First-principles data

Q: What does r2SCAN give for CaY2Ni4Ga2 in C2/m?
A: The unscreened Drude ħω_p is 3.40 eV, the lowest of the three principal unscreened plasma energies is 2.39 eV, the first (lowest) plasmon energy is 13.40 eV, the localized surface plasmon resonance quality factor −ε$_{1}$/ε$_{2}$ at 633 nm is 0.22, the solar energy absorption of an opaque layer is 40 % and the light transmittance τ$_{v}$ of a 10 nm layer is 31 %.

Q: What does r2SCAN give for Sc6Ge2SbSe3 in C2/m?
A: The product of resistivity and electron mean free path along the least favourable axis is 41.8 ×10⁻¹⁶ Ω m².

Q: What does r2SCAN give for SrMgCu2Si2 in P-3m1 (remark: metallic, and in good metals electrons carry most of the heat)?
A: The electronic thermal conductivity LσT at room temperature (Wiedemann–Franz) is 41 W/m-K, the ratio of bulk modulus to shear modulus is 1.48, the longitudinal speed of sound is 5.70 km/s, the sound velocity v$_{T}$ (shear mode) is 3.39 km/s, the average elastic wave velocity v$_{m}$ is 3.76 km/s, the Debye temperature T$_{D}$ is 425 K and the lower limit of lattice thermal conductivity is 1.0 W/m-K.

Task: estimate the r2SCAN result for hexagonal zirconium mononitride in P6$_{3}$/mmc (remark: metallic, and in good metals electrons carry most of the heat).
Answer: electronic thermal conductivity LσT at room temperature (Wiedemann–Franz) 41 W/m-K, ratio of bulk modulus to shear modulus 1.67, longitudinal speed of sound 8.02 km/s, sound velocity v$_{T}$ (shear mode) 4.63 km/s, average elastic wave velocity v$_{m}$ 5.14 km/s, Debye temperature T$_{D}$ 667 K and lower limit of lattice thermal conductivity 1.8 W/m-K
Measurements on ZrN (Fm-3m) find a Debye temperature of 515 K (calorimetric).

Q: What does r2SCAN give for orthorhombic Hf$_{3}$Mn$_{2}$Al$_{6}$ in Pmmn?
A: The largest sphere-integrated spin magnetic moment is 2.98 μB and the energy by which the best altermagnetic configuration is favored over the best non-altermagnetic one is -36 meV per magnetic atom.

Q: What does r²SCAN+SOC give for orthorhombic yttrium oxyfluoride in Pnma?
A: The valence-band spin-splitting energy is 0.00 meV, the valence-band spin-splitting constant is 0.00 eV Å, the SOC-induced conduction-band spin splitting is 0.00 meV and the spin-splitting strength α in the conduction band is 0.00 eV Å.

Task: estimate the r²SCAN+rVV10 result for TlCeZnSe3 in Cmcm.
Answer: EFG tensor eigenvalue V$_{zz}$ for Tl -3.70 ×10²¹ V/m², asymmetry parameter η of the Tl EFG tensor 0.60, EFG tensor eigenvalue V$_{zz}$ for Zn -3.73 ×10²¹ V/m², asymmetry parameter η of the Zn EFG tensor 0.15, absolute value of the nuclear quadrupole coupling constant of zinc 11.0 MHz and position of the highest-frequency peak in the zinc NQR spectrum 3.29 MHz

Task: estimate the r²SCAN+rVV10 result for hexagonal stannous bromide in P6$_{3}$/m.
Answer: heat of formation -0.8 eV atom⁻¹
In the lab, SnBr2 (Pnma) shows a formation enthalpy of -260 kJ/mol (298 K).

Task: estimate the r²SCAN+rVV10 result for monoclinic C$_{6}$H$_{6}$N$_{10}$O$_{10}$ in P2$_{1}$/c.
Answer: average Bader charge of C 0.80 e, average Bader charge of H 0.62 e, average Bader charge of O -0.61 e and average Bader charge of N -0.23 e

Task: estimate the r2SCAN result for orthorhombic SrLaRh$_{2}$In$_{4}$ in Amm2.
Answer: elastic stiffness constant C$_{11}$ 96.6 GPa, elastic stiffness constant C$_{12}$ 76.1 GPa, elastic stiffness constant C$_{13}$ 49.2 GPa, elastic stiffness constant C$_{22}$ 113 GPa, elastic stiffness constant C$_{23}$ 45.2 GPa and elastic stiffness constant C$_{33}$ 91.6 GPa

Task: estimate the r2SCAN result for Zr2PdPt in Amm2.
Answer: D(E$_{F}$) with spin-orbit interaction 0.42 per eV per atom

Q: What does r²SCAN+U give for triclinic MnIn$_{2}$F$_{6}$ in P$\bar{1}$?
A: The average Bader charge of Mn is 1.67 e, the average Bader charge of In is 1.56 e and the average Bader charge of F is -0.80 e.

Task: estimate the r2SCAN result for α-germanium(IV) nitride.
Answer: hole effective mass in the ab plane 45 m_0 and effective hole mass along the crystallographic c axis 0.51 m_0

Task: estimate the r2SCAN result for monoclinic SrAlSiN$_{3}$ in P2$_{1}$.
Answer: effective electron mass at 2° to the [10$\bar{1}$] direction 0.62 m_0, electron effective mass along the b axis 0.96 m_0 and effective electron mass at 2° to the [101] direction 1.2 m_0

Q: What does r2SCAN give for monoclinic La$_{3}$Pt$_{8}$Ga$_{3}$ in C2/m?
A: The imaginary part of the interband dielectric function at 3 eV is 15 and the imaginary part of the interband dielectric function at 5 eV is 7.2.

Task: estimate the r2SCAN result for orthorhombic SrAlP in Pnma.
Answer: Sr 4d projected DOS at the Fermi level (states/eV per Sr atom) 0.043, Al 3p projected DOS at the Fermi level (states/eV per Al atom) 0.065 and P 3p projected DOS at the Fermi level (states/eV per P atom) 0.020